Calculated properties

r2SCAN gives LiTaSi2O7 [P21] a total magnetic moment per atom of 0.00 μ_B/atom.
r2SCAN predicts that RaSeO4 [I4_1/a] has a total magnetic moment per atom of 0.00 μ_B/atom.
r2SCAN gives TiIrGa [P-62m] a total magnetic moment per atom of 0.00 μ_B/atom.
r2SCAN+rVV10 gives SrZnBr4 [I4_1/a] a total magnetic moment per atom of 0.00 μ_B/atom.
r2SCAN gives Tl3BaInI6 [I4mm] a total magnetic moment per atom of 0.00 μ_B/atom.
r2SCAN+rVV10 gives W3P2Se6F6 [P321] a total magnetic moment per atom of 0.00 μ_B/atom.
r2SCAN gives SrMg2Pt [Cmcm] a total magnetic moment per atom of 0.00 μ_B/atom.
HSE06 predicts that NaAlSiO4 [Cc] has a total magnetic moment per atom of 0.00 μ_B/atom.
r2SCAN+rVV10 gives CsCu2S2 [P4/mbm] a total magnetic moment per atom of 0.00 μ_B/atom.
r2SCAN+rVV10 predicts that Li2(NH3)CN2 [P1] has a total magnetic moment per atom of 0.00 μ_B/atom.
r2SCAN+rVV10 gives TlSbO3 [P-31c] a total magnetic moment per atom of 0.00 μ_B/atom.
r2SCAN predicts that NbO2 [I4_1/amd] has a total magnetic moment per atom of 0.00 μ_B/atom.
r2SCAN predicts that Ni2CdIn2 [P-3m1] has a total magnetic moment per atom of 0.00 μ_B/atom.
r2SCAN predicts that LaB2C4 [Pm] has a total magnetic moment per atom of 0.00 μ_B/atom.
r2SCAN+rVV10 predicts that Hg3S2I2 [Imma] has a total magnetic moment per atom of 0.00 μ_B/atom.
r2SCAN+rVV10 predicts that Si3Cl4F4 [Cc] has a total magnetic moment per atom of 0.00 μ_B/atom.